BaCaPd (#14) by r²SCAN => B0 24 GPa
HfS3 (P21/m) by r2SCAN+D4 => B0 41 GPa
Ca3SnSe4 (R-3m) by r2SCAN+rVV10 => B0 54 GPa
BeGeAs2 (I-42d) by r2SCAN+rVV10 => B0 79 GPa
Ni6ZnSb (P-6m2) by r²SCAN => B0 188 GPa
Ba8Pt5 (#38) by r²SCAN => B0 31 GPa
Ta5V (#65) by r²SCAN => B0 189 GPa
V6PdGa (#200), treated as non-magnetic by r²SCAN => B0 199 GPa
Mg2V4O9 (C2/c) by r²SCAN => B0 190 GPa
EuRuB4 (Pbam) by r²SCAN => B0 206 GPa
B2 YMg (Pm-3m) by r²SCAN => B0 44 GPa [observed: bulk modulus = 42 GPa (Voigt average from measured stiffnesses)]
MnRu (#221) by r²SCAN => B0 207 GPa
ScCrC2 (#194) by r²SCAN => B0 190 GPa
Gd2Cu2Sn (Cmmm) by r²SCAN => B0 76 GPa
ScV2O6 (#1) by r2SCAN+U => B0 143 GPa
YInO3 (P63cm) by r2SCAN+rVV10 => B0 162 GPa
cryolite-type sodium hexafluorogallate by r²SCAN => B0 55 GPa
Ca4Bi6O13 (#38) by r²SCAN => B0 64 GPa
ZrTaSb (#139) by r²SCAN => B0 141 GPa
EuGe2-type calcium disilicide by r²SCAN => B0 65 GPa
Ta5Ga3 (#140) by r²SCAN => B0 199 GPa
La7Sn3N2 (#65) by PBEsol => B0 64 GPa
YSc3O6 (P21/m) by r2SCAN+rVV10 => B0 187 GPa
Co2(CO3)(OH)2 (#14) by r2SCAN+U => B0 91 GPa